At the r2SCAN level, Co3Ta in Pmma shows a calculated E_g of 0.0 eV.

Experiment gives TiO2 (rutile, P42/mnm) a mean surface energy of 2.2 J/m² (anhydrous surface). According to r2SCAN, a (110) slab of TiO2 (titanium dioxide) in C2 has a specific surface energy of 0.7 J/m^2.

At the r2SCAN level, the (112) surface of ZnV3O4 in Pm-3m shows a specific surface energy of 1.4 J/m^2.

According to r2SCAN+U, Cr5Nb2O18W2 in P4_2nm has a bulk elastic modulus of 232 GPa.

According to r2SCAN+rVV10, S2Sb2Te in R3m has a ΔE_f of -0.2 eV per atom.

At the r2SCAN+rVV10 level, Fe2HfSe4 in P-1 shows a magnetic moment of 0.0 Bohr magnetons per atom.

At the r2SCAN level, As4BaPdTi2 in Pbcm shows a formation energy with respect to competing phases of 66 meV atom⁻¹ and a DOS at the Fermi level of 0.40 per eV per atom.

At the r2SCAN level, CoS6Sc2Sr in C2/m shows a density of 3.06 g/cm3, a formation energy with respect to competing phases of 181 meV atom⁻¹, a crystal binding energy relative to isolated atoms of 4.81 eV per atom and a DOS at the Fermi level of 0.18 per eV per atom.

According to r2SCAN+U, γ-trititanium pentoxide has a modulus of elasticity in shear of 87 GPa and a tensile modulus of 227 GPa.

According to r2SCAN+U, MnO5ScTi in Cc has an average volume per atom of 11 Å³/atom.

At the AFQMC on cohesion (against r2SCAN) level, Ba2O6TiZr in Fm-3m shows an AFQMC correction to E_coh of 0.00 eV per atom.

According to derived from DFT (r2SCAN), BeF23H6Li6O3V3 in R3 (start: r²SCAN) has an E_g (r2SCAN starting point of G0W0) of 3.93 eV.

According to r2SCAN, La2YCuO5 in R3m has an average volume per atom of 16 Å³/atom.

At the r2SCAN+rVV10 level, BiGaO5Zr in C2 shows an average volume per atom of 13 Å³/atom.

At the r2SCAN+rVV10 level, Cu3Sb2 in P3 shows a density of 7.60 g/cm3, a formation energy with respect to competing phases of 24 meV atom⁻¹, a crystal binding energy relative to isolated atoms of 3.57 eV per atom and a DOS at the Fermi level of 0.27 per eV per atom.

According to r2SCAN+rVV10, CrCuPt3S5 in P1 (remark: the magnetic order is undecided) has a maximum local magnetic moment of 2.78 μ_B, a magnetic polarization J of 0.00 T, a Fermi-level spin polarization magnitude of 19 % and an energy of the lowest non-ferromagnetic order relative to the ferromagnetic state of -2 meV per magnetic atom.